{"formula": "diamond-cubic germanium", "sg": "No. 227", "case": "substitutional gallium atom adjacent to a substitutional arsenic atom, at the measured lattice, charge 0, atom: Ge with 3 Ge at 2.45 to 2.46 Å and 1 As at 2.48 Å, 2.5 Å from the defect", "xc": "r2SCAN meta-GGA", "ground-state partial charge on germanium from Bader analysis [e]": 0.11, "Δq_Bader(Ge) relative to the pristine bulk [e]": 0.11}
{"formula": "clean Cu(111) surface", "case": "Ge atom (in Ge2H5; bonded to 2 H and Ge, and to 3 Cu of the surface) of reacted Ge2H6 (split into Ge2H5 (on Cu) and H (on Cu)), coverage 1.14 per nm²", "xc": "r²SCAN on r²SCAN+rVV10 geometries", "remark": "other products may be lower", "initial-state Bader charge of Ge (no core hole) [e]": 0.47, "q_Bader(Ge) with the core hole (hole charge included) [e]": 0.29, "adsorbate's uptake of Bader electrons in response to core ionisation (overstates the charge transfer)": 0.83}
{"formula": "rutile germanium dioxide", "sg": "No. 136", "case": "oxygen vacancy adjacent to a fluorine atom occupying an oxygen lattice site, charge +1", "xc": "r2SCAN meta-GGA", "average partial charge from Bader analysis of 2 germanium atoms 1.4 Å away from the defect center [e]": 1.98, "average partial charge from Bader analysis of 3 oxygen atoms 2.4 Å away from the defect center [e]": -1.27, "net Bader charge of one germanium atom located 3.2 Å from the centre of the defect [e]": 2.61, "net Bader charge of one germanium atom located 3.4 Å from the centre of the defect [e]": 2.48, "average partial charge from Bader analysis of 4 oxygen atoms 3.6 Å away from the defect center [e]": -1.29, "average partial charge from Bader analysis of 4 oxygen atoms 3.7 Å away from the defect center [e]": -1.28}
{"formula": "Si0.5Ge0.5(100)-2×1 with 1 ML of H (one on every dimer atom)", "case": "surface Ge atom (bonded to H, 2 Ge and Si; level with the surface's top heavy atom)", "xc": "r²SCAN on r²SCAN+rVV10 geometries", "remark": "one random arrangement of the alloy", "initial-state Bader charge of Ge (no core hole) [e]": 0.21, "q_Bader(Ge) with the core hole (hole charge included) [e]": -0.18}
{"formula": "SiC (silicon carbide)", "sg": "No. 186", "case": "one Ge atom replacing one Si atom at the (5,3)-type triple Shockley SF on (0001), 4H polytype, Zhdanov numbers counted towards the Si face, charge 0", "xc": "r²SCAN (VASP)", "Bader charge of Ge at the site nearest the fault plane [e]": 1.5, "d_min(Ge–C) at the site closest to the fault plane [Å]": 1.954, "Ge off-site displacement (site nearest the fault plane) [Å]": 0.00, "germanium Bader net charge away from the fault (bulk-like site) [e]": 1.5, "smallest germanium–carbon separation well away from the fault [Å]": 1.955, "distance of the Ge atom from its ideal site in the bulk-like region far from the fault [Å]": 0.00}
{"formula": "TiAl3 (titanium trialuminide)", "sg": "No. 139", "case": "germanium atom occupying a titanium lattice site", "xc": "r2SCAN meta-GGA", "q_Bader(Ge) [e]": -1.01, "local magnetic moment on Ge [μ_B]": 0.0, "defect relaxation volume [Å³]": 5.2, "shortest Ge-Al interatomic distance [Å]": 2.73}
{"formula": "GaN (gallium nitride)", "sg": "No. 186", "case": "Ge_Ga at the (11-20) prismatic stacking fault, with a shift of 1/2[1-101], charge +1", "xc": "r2SCAN meta-GGA", "Bader charge of Ge at the site nearest the fault plane [e]": 2.03, "shortest interatomic distance from Ge at the site adjacent to the fault plane (closest site) [Å]": 1.861, "germanium Bader net charge away from the fault (bulk-like site) [e]": 2.07, "distance between Ge and its closest neighboring atom, far from the fault [Å]": 1.879}
{"formula": "α-quartz SiO2", "sg": "P3221", "case": "Ge on Si's site next to interstitial O, charge -2, atom: Ge with 5 O at 1.79 to 1.86 Å, part of the defect", "xc": "r2SCAN meta-GGA", "ground-state partial charge on germanium from Bader analysis [e]": 2.54}